{"compound": "a-Ga-Zn-O (cation ratio Ga:Zn = 1:5)", "system": "12 non-hydroxyl O atoms (those within 4 Å of the defect) at interstitial H (charge +1; as a hydroxyl; nearest metals Zn at 2.6 Å, Zn at 2.7 Å, Zn at 2.8 Å, Zn at 3.0 Å and Zn at 3.0 Å)", "method": "r²SCAN", "remark": "not checked against measurements; a learned potential made the glass; includes a lasting rearrangement of the glass; without the cell's charged background, about 0.2 eV higher per unit of positive charge", "mean initial-state ΔEB(O 1s) relative to the same atoms with no defect [eV]": -0.06}
{"compound": "amorphous In-Ga-Zn-O (In:Ga:Zn = 1:3:2)", "system": "13 O atoms (those within 4 Å of the defect) at an O vacancy holding one H (charge -1; as H on metal; the missing O was bonded to 3 Ga and 1 Zn; nearest metals Ga at 2.0 Å, Ga at 2.2 Å, Ga at 2.4 Å, Zn at 2.4 Å and Ga at 3.0 Å)", "method": "r²SCAN", "remark": "not checked against measurements; a learned potential made the glass; it may ionize in a larger cell; metals trap two of the electrons, and in HSE06 such forms are almost never as stable as charge +1; includes a lasting rearrangement of the glass; without the cell's charged background, about 0.2 eV higher per unit of positive charge", "mean initial-state ΔEB(O 1s) relative to the same atoms with no defect [eV]": -0.04}
{"compound": "β-Ga₂O₃(010) capped with amorphous SiO₂", "system": "model's 17 O atoms bonded to one Ga and one Si in the amorphous SiO2 in a stack", "method": "PBEsol on HSE06 geometries", "remark": "atoms' shifts narrowly missed their lab check; one small model of the interface; includes this model's interface dipole", "mean initial-state O 1s binding-energy shift (relative to the mean line inside the β-Ga2O3) [eV]": -1.04, "lowest initial-state O 1s binding-energy shift (relative to the mean line inside the β-Ga2O3) [eV]": -2.02, "highest initial-state O 1s binding-energy shift (relative to the mean line inside the β-Ga2O3) [eV]": -0.29}
{"compound": "amorphous InGaZnO4 (cooled at 3 K/ps)", "system": "12 O atoms (those within 4 Å of the defect) at interstitial H (charge -1; as H on metal; nearest metals In at 1.7 Å, Zn at 2.5 Å, Ga at 2.7 Å, Ga at 2.7 Å and Ga at 3.6 Å)", "method": "r²SCAN", "remark": "not checked against measurements; a learned potential made the glass; usually not the lowest form at this charge; includes a lasting rearrangement of the glass; without the cell's charged background, about 0.2 eV higher per unit of positive charge", "mean initial-state ΔEB(O 1s) relative to the same atoms with no defect [eV]": -0.14}
{"compound": "amorphous Al₂O₃ film on amorphous InGa₃Zn₂O₈", "system": "model's 2 O atoms bonded to two Zn and one In in the amorphous InGa3Zn2O8 in a stack", "method": "PBEsol on HSE06 geometries", "remark": "atoms' shifts narrowly missed their lab check; one small model of the interface", "average initial-state binding-energy shift ΔEB of the O 1s level from its mean in the interior of the amorphous InGa₃Zn₂O₈ [eV]": -0.64, "min ΔEB(O 1s, initial state) relative to the amorphous InGa₃Zn₂O₈ interior mean [eV]": -0.88, "highest O 1s core-level BE shift excluding final-state effects, referenced to the mean line inside the amorphous InGa₃Zn₂O₈ [eV]": -0.41}
{"compound": "amorphous Hf0.5Zr0.5O2 on amorphous SiO2", "system": "model's 17 O atoms bonded to two Hf and one Zr in the amorphous Hf0.5Zr0.5O2 in a stack", "method": "PBEsol on HSE06 geometries", "remark": "atoms' shifts narrowly missed their lab check; one small model of the interface", "average initial-state binding-energy shift ΔEB of the O 1s level from its mean in the interior of the amorphous Hf₀.₅Zr₀.₅O₂ [eV]": -0.09, "min ΔEB(O 1s, initial state) relative to the amorphous Hf₀.₅Zr₀.₅O₂ interior mean [eV]": -0.41, "highest O 1s core-level BE shift excluding final-state effects, referenced to the mean line inside the amorphous Hf₀.₅Zr₀.₅O₂ [eV]": 0.42}
{"compound": "amorphous HfO2 between Ti3AlC(001) electrodes", "system": "model's 52 O atoms bonded to three Hf in the amorphous HfO2 in a stack", "method": "PBEsol on r2SCAN geometries", "remark": "atoms' shifts narrowly missed their lab check; one small model of the interface; the stack's own moments are left out; the shift's zero is unsure by a few tenths of an eV", "average O 1s binding energy shift without final-state screening, with zero at the mean line in amorphous HfO₂ at a distance of 3 to 5.5 Å from the metal [eV]": -0.06, "minimum O 1s initial-state CLS with respect to the average line position 3–5.5 Å from the metal in a-HfO₂ [eV]": -0.66, "upper end of the range of initial-state O 1s XPS shifts relative to the mean line 3 to 5.5 Å away from the metal in amorphous HfO₂ [eV]": 0.48}
{"compound": "am-In₂O₃", "system": "12 non-hydroxyl O atoms (those within 4 Å of the defect) at interstitial H (charge +1; as a hydroxyl; nearest metals In at 2.5 Å, In at 2.5 Å, In at 2.6 Å, In at 2.7 Å and In at 2.8 Å)", "method": "r²SCAN", "remark": "not checked against measurements; a learned potential made the glass; without the cell's charged background, about 0.2 eV higher per unit of positive charge", "mean initial-state ΔEB(O 1s) relative to the same atoms with no defect [eV]": 0.11}
{"compound": "a-In-Zn-O (cation ratio In:Zn = 1:1)", "system": "11 O atoms (those within 4 Å of the defect) at an O vacancy (charge 0; the missing O was bonded to 3 In and 1 Zn; nearest metals In at 2.0 Å, In at 2.4 Å, Zn at 2.6 Å, In at 2.8 Å and Zn at 3.4 Å)", "method": "r²SCAN", "remark": "not checked against measurements; a learned potential made the glass", "mean initial-state ΔEB(O 1s) relative to the same atoms with no defect [eV]": -0.14}
{"compound": "amorphous HfO₂ film on amorphous In₃GaZn₂O₈", "system": "model's 2 O atoms bonded to two Ga and one In in the amorphous In3GaZn2O8 in a stack", "method": "PBEsol on HSE06 geometries", "remark": "atoms' shifts narrowly missed their lab check; one small model of the interface", "average initial-state binding-energy shift ΔEB of the O 1s level from its mean in the interior of the amorphous In₃GaZn₂O₈ [eV]": 0.18, "min ΔEB(O 1s, initial state) relative to the amorphous In₃GaZn₂O₈ interior mean [eV]": 0.03, "highest O 1s core-level BE shift excluding final-state effects, referenced to the mean line inside the amorphous In₃GaZn₂O₈ [eV]": 0.34}
{"compound": "amorphous In-Ga-Zn oxide (In:Ga:Zn = 2:1:1)", "system": "10 O atoms (those within 4 Å of the defect) at interstitial H (charge -1; as H on metal; nearest metals Zn at 1.6 Å, In at 2.0 Å, In at 2.4 Å, Zn at 2.8 Å and Ga at 3.7 Å)", "method": "r²SCAN", "remark": "not checked against measurements; a learned potential made the glass; usually not the lowest form at this charge; includes a lasting rearrangement of the glass; without the cell's charged background, about 0.2 eV higher per unit of positive charge", "mean initial-state ΔEB(O 1s) relative to the same atoms with no defect [eV]": -0.05}
{"compound": "Ge(001)–Al₂O₃ interface", "system": "model's 7 O atoms bonded to two Al in the amorphous Al2O3 in a stack", "method": "PBEsol on HSE06 geometries", "remark": "atoms' shifts narrowly missed their lab check; one small model of the interface", "average initial-state binding-energy shift ΔEB of the O 1s level from its mean in the interior of the amorphous Al₂O₃ [eV]": -1.06, "min ΔEB(O 1s, initial state) relative to the amorphous Al₂O₃ interior mean [eV]": -1.57, "highest O 1s core-level BE shift excluding final-state effects, referenced to the mean line inside the amorphous Al₂O₃ [eV]": -0.73}
{"compound": "amorphous In-Ga-Zn-O (In:Ga:Zn = 3:1:1)", "system": "21 O atoms (those within 4 Å of the defect) at an O vacancy holding one H (charge +1; as H on metal; the missing O was bonded to 1 In and 3 Zn; nearest metals Zn at 2.0 Å, Zn at 2.1 Å, Zn at 2.4 Å, In at 2.5 Å and In at 3.0 Å)", "method": "r²SCAN", "remark": "not checked against measurements; a learned potential made the glass; without the cell's charged background, about 0.2 eV higher per unit of positive charge", "mean initial-state ΔEB(O 1s) relative to the same atoms with no defect [eV]": 0.17}
{"compound": "a-In-Zn-O (cation ratio In:Zn = 2:1)", "system": "14 O atoms (those within 4 Å of the defect) at an O vacancy holding one H (charge +1; as H on metal; the missing O was bonded to 3 In; nearest metals In at 2.0 Å, In at 2.1 Å, In at 2.8 Å, In at 3.3 Å and In at 3.7 Å)", "method": "r²SCAN", "remark": "not checked against measurements; a learned potential made the glass; without the cell's charged background, about 0.2 eV higher per unit of positive charge", "mean initial-state ΔEB(O 1s) relative to the same atoms with no defect [eV]": 0.09}
{"compound": "HfO₂/Ga-terminated GaAs(001)", "system": "model's 8 O atoms bonded to two Ga and one Hf in the amorphous HfO2 in a stack", "method": "PBEsol on HSE06 geometries", "remark": "atoms' shifts narrowly missed their lab check; one small model of the interface", "average initial-state binding-energy shift ΔEB of the O 1s level from its mean in the interior of the amorphous HfO₂ [eV]": 0.43, "min ΔEB(O 1s, initial state) relative to the amorphous HfO₂ interior mean [eV]": 0.05, "highest O 1s core-level BE shift excluding final-state effects, referenced to the mean line inside the amorphous HfO₂ [eV]": 0.74}
{"compound": "amorphous In-Ga-Zn-O (In:Ga:Zn = 10:1:1)", "system": "13 non-hydroxyl O atoms (those within 4 Å of the defect) at interstitial H (charge +1; as a hydroxyl; nearest metals Zn at 2.4 Å, In at 2.6 Å, Ga at 2.6 Å, In at 2.7 Å and In at 2.8 Å)", "method": "r²SCAN", "remark": "not checked against measurements; a learned potential made the glass; without the cell's charged background, about 0.2 eV higher per unit of positive charge", "mean initial-state ΔEB(O 1s) relative to the same atoms with no defect [eV]": 0.16}
{"compound": "amorphous In-Ga-Zn-O (In:Ga:Zn = 1:4:1)", "system": "14 O atoms (those within 4 Å of the defect) at an O vacancy holding one H (charge -1; as H on metal; the missing O was bonded to 1 In and 2 Ga; nearest metals Ga at 1.7 Å, In at 1.8 Å, Ga at 2.3 Å, Ga at 3.2 Å and Ga at 3.3 Å)", "method": "r²SCAN", "remark": "not checked against measurements; a learned potential made the glass; metals trap two of the electrons, and in HSE06 such forms are almost never as stable as charge +1; without the cell's charged background, about 0.2 eV higher per unit of positive charge", "mean initial-state ΔEB(O 1s) relative to the same atoms with no defect [eV]": -0.05}
{"compound": "amorphous In-Ga-Zn-O (In:Ga:Zn = 2:2:1)", "system": "10 non-hydroxyl O atoms (those within 4 Å of the defect) at interstitial H (charge -1; as a hydroxyl; nearest metals Ga at 2.4 Å, In at 2.6 Å, In at 2.6 Å, In at 2.6 Å and In at 2.9 Å)", "method": "r²SCAN", "remark": "not checked against measurements; a learned potential made the glass; it may ionize in a larger cell; metals trap two of the electrons, and in HSE06 such forms are almost never as stable as charge +1; without the cell's charged background, about 0.2 eV higher per unit of positive charge", "mean initial-state ΔEB(O 1s) relative to the same atoms with no defect [eV]": -0.18}
{"compound": "a-In-Zn-O (cation ratio In:Zn = 1:2)", "system": "11 non-hydroxyl O atoms (those within 4 Å of the defect) at interstitial H (charge +1; as a hydroxyl; nearest metals Zn at 2.4 Å, Zn at 2.6 Å, Zn at 2.6 Å, In at 2.7 Å and In at 2.8 Å)", "method": "r²SCAN", "remark": "not checked against measurements; a learned potential made the glass; without the cell's charged background, about 0.2 eV higher per unit of positive charge", "mean initial-state ΔEB(O 1s) relative to the same atoms with no defect [eV]": 0.11}
{"compound": "amorphous SiO₂ on an amorphous InGaZnO₄ substrate (structural model 2)", "system": "model's 2 O atoms bonded to two Ga and two In in the amorphous InGaZnO4 in a stack", "method": "PBEsol on HSE06 geometries", "remark": "atoms' shifts narrowly missed their lab check; one small model of the interface", "average initial-state binding-energy shift ΔEB of the O 1s level from its mean in the interior of the amorphous InGaZnO₄ [eV]": 0.39, "min ΔEB(O 1s, initial state) relative to the amorphous InGaZnO₄ interior mean [eV]": 0.26, "highest O 1s core-level BE shift excluding final-state effects, referenced to the mean line inside the amorphous InGaZnO₄ [eV]": 0.52}
{"compound": "a-In-Ga-O (cation ratio In:Ga = 3:1)", "system": "17 O atoms (those within 4 Å of the defect) at an O vacancy holding one H (charge -1; as H on metal; the missing O was bonded to 2 In and 1 Ga; nearest metals In at 2.0 Å, In at 2.0 Å, In at 3.4 Å, In at 3.4 Å and In at 3.5 Å)", "method": "r²SCAN", "remark": "not checked against measurements; a learned potential made the glass; metals trap two of the electrons, and in HSE06 such forms are almost never as stable as charge +1; without the cell's charged background, about 0.2 eV higher per unit of positive charge", "mean initial-state ΔEB(O 1s) relative to the same atoms with no defect [eV]": -0.22}
{"compound": "amorphous HfO₂ film on amorphous InGa₃Zn₂O₈", "system": "model's 5 O atoms bonded to two Ga, one In and one Zn in the amorphous InGa3Zn2O8 in a stack", "method": "PBEsol on HSE06 geometries", "remark": "atoms' shifts narrowly missed their lab check; one small model of the interface", "average initial-state binding-energy shift ΔEB of the O 1s level from its mean in the interior of the amorphous InGa₃Zn₂O₈ [eV]": 0.14, "min ΔEB(O 1s, initial state) relative to the amorphous InGa₃Zn₂O₈ interior mean [eV]": -0.39, "highest O 1s core-level BE shift excluding final-state effects, referenced to the mean line inside the amorphous InGa₃Zn₂O₈ [eV]": 0.67}
{"compound": "amorphous In-Ga-Zn oxide (In:Ga:Zn = 3:1:2)", "system": "10 non-hydroxyl O atoms (those within 4 Å of the defect) at interstitial H (charge +1; as a hydroxyl; nearest metals In at 2.6 Å, In at 2.7 Å, In at 2.8 Å, Ga at 2.8 Å and In at 2.9 Å)", "method": "r²SCAN", "remark": "not checked against measurements; a learned potential made the glass; without the cell's charged background, about 0.2 eV higher per unit of positive charge", "mean initial-state ΔEB(O 1s) relative to the same atoms with no defect [eV]": 0.08}
{"compound": "amorphous In-Ga-Zn-O (In:Ga:Zn = 1:2:1)", "system": "99 O atoms, quenched sample no. 4, free of defects", "method": "r²SCAN", "remark": "not checked against measurements; a learned potential made the glass", "mean initial-state ΔEB(O 1s) for the 18 sites with 2 Ga + 1 Zn coordination (zero at the mean of all O sites) [eV]": -0.01, "O 1s XPS binding energy shift from the all-O average (initial-state approximation, mean of the 8 sites coordinated to 3 Ga) [eV]": 0.41, "mean initial-state ΔEB(O 1s) for the 4 sites with 1 Ga + 2 Zn coordination (zero at the mean of all O sites) [eV]": -0.37, "mean initial-state ΔEB(O 1s) for the 6 sites with 2 In + 1 Ga coordination (zero at the mean of all O sites) [eV]": -0.18, "mean initial-state ΔEB(O 1s) of the 8 atoms bonded to 2 In, 1 Ga and 1 Zn (vs. mean of all O) [eV]": 0.11, "mean initial-state ΔEB(O 1s) for the 3 sites with 2 In + 1 Zn coordination (zero at the mean of all O sites) [eV]": -0.34}
{"compound": "amorphous In-Ga-Zn-O (In:Ga:Zn = 2:3:1)", "system": "11 non-hydroxyl O atoms (those within 4 Å of the defect) at interstitial H (charge +1; as a hydroxyl; nearest metals In at 2.7 Å, In at 2.8 Å, In at 2.9 Å, In at 2.9 Å and In at 3.0 Å)", "method": "r²SCAN", "remark": "not checked against measurements; a learned potential made the glass; without the cell's charged background, about 0.2 eV higher per unit of positive charge", "mean initial-state ΔEB(O 1s) relative to the same atoms with no defect [eV]": 0.16}
{"compound": "a-In-Ga-O (cation ratio In:Ga = 1:2)", "system": "12 non-hydroxyl O atoms (those within 4 Å of the defect) at interstitial H (charge -1; as a hydroxyl; nearest metals Ga at 2.3 Å, Ga at 2.6 Å, Ga at 2.7 Å, In at 2.8 Å and Ga at 3.1 Å)", "method": "r²SCAN", "remark": "not checked against measurements; a learned potential made the glass; metals trap two of the electrons, and in HSE06 such forms are almost never as stable as charge +1; includes a lasting rearrangement of the glass; without the cell's charged background, about 0.2 eV higher per unit of positive charge", "mean initial-state ΔEB(O 1s) relative to the same atoms with no defect [eV]": 0.05}
{"compound": "amorphous In-Ga-Zn-O (In:Ga:Zn = 1:1:4)", "system": "20 O atoms (those within 4 Å of the defect) at an O vacancy holding one H (charge -1; as H on metal; the missing O was bonded to 1 In, 1 Ga and 2 Zn; nearest metals Zn at 1.6 Å, In at 1.6 Å, Zn at 2.1 Å, Zn at 2.4 Å and Ga at 2.9 Å)", "method": "r²SCAN", "remark": "not checked against measurements; a learned potential made the glass; it may ionize in a larger cell; metals trap two of the electrons, and in HSE06 such forms are almost never as stable as charge +1; without the cell's charged background, about 0.2 eV higher per unit of positive charge", "mean initial-state ΔEB(O 1s) relative to the same atoms with no defect [eV]": -0.03}
{"compound": "amorphous In-Zn oxide (In:Zn = 1:3)", "system": "13 O atoms (those within 4 Å of the defect) at an O vacancy holding one H (charge -1; as H on metal; the missing O was bonded to 1 In and 3 Zn; nearest metals Zn at 2.0 Å, Zn at 2.1 Å, Zn at 2.4 Å, In at 2.5 Å and Zn at 3.1 Å)", "method": "r²SCAN", "remark": "not checked against measurements; a learned potential made the glass; it may ionize in a larger cell; metals trap two of the electrons, and in HSE06 such forms are almost never as stable as charge +1; includes a lasting rearrangement of the glass; without the cell's charged background, about 0.2 eV higher per unit of positive charge", "mean initial-state ΔEB(O 1s) relative to the same atoms with no defect [eV]": 0.09}
{"compound": "amorphous In-Ga-Zn-O (In:Ga:Zn = 1:3:6)", "system": "13 non-hydroxyl O atoms (those within 4 Å of the defect) at interstitial H (charge +1; as a hydroxyl; nearest metals Ga at 2.4 Å, In at 2.6 Å, In at 2.6 Å, Zn at 2.7 Å and Zn at 2.9 Å)", "method": "r²SCAN", "remark": "not checked against measurements; a learned potential made the glass; without the cell's charged background, about 0.2 eV higher per unit of positive charge", "mean initial-state ΔEB(O 1s) relative to the same atoms with no defect [eV]": 0.18}
{"compound": "amorphous HfO₂ on an amorphous SiO₂ substrate (structural model 2)", "system": "model's 14 O atoms bonded to four Hf in the amorphous HfO2 in a stack", "method": "PBEsol on HSE06 geometries", "remark": "atoms' shifts narrowly missed their lab check; one small model of the interface", "average initial-state binding-energy shift ΔEB of the O 1s level from its mean in the interior of the amorphous HfO₂ [eV]": 0.17, "min ΔEB(O 1s, initial state) relative to the amorphous HfO₂ interior mean [eV]": -0.16, "highest O 1s core-level BE shift excluding final-state effects, referenced to the mean line inside the amorphous HfO₂ [eV]": 0.61}
{"compound": "amorphous In-Ga-Zn-O (In:Ga:Zn = 1:1:2)", "system": "12 O atoms (those within 4 Å of the defect) at interstitial H (charge -1; as H on metal; nearest metals Zn at 1.7 Å, Zn at 1.7 Å, Zn at 2.7 Å, In at 2.9 Å and Zn at 3.0 Å)", "method": "r²SCAN", "remark": "not checked against measurements; a learned potential made the glass; usually not the lowest form at this charge; without the cell's charged background, about 0.2 eV higher per unit of positive charge", "mean initial-state ΔEB(O 1s) relative to the same atoms with no defect [eV]": 0.01}
{"compound": "amorphous In-Ga-Zn-O (In:Ga:Zn = 4:2:3)", "system": "13 O atoms (those within 4 Å of the defect) at an O vacancy holding one H (charge +1; as H on metal; the missing O was bonded to 3 In and 1 Zn; nearest metals In at 2.1 Å, In at 2.3 Å, Zn at 2.4 Å, In at 2.7 Å and Zn at 3.1 Å)", "method": "r²SCAN", "remark": "not checked against measurements; a learned potential made the glass; without the cell's charged background, about 0.2 eV higher per unit of positive charge", "mean initial-state ΔEB(O 1s) relative to the same atoms with no defect [eV]": 0.15}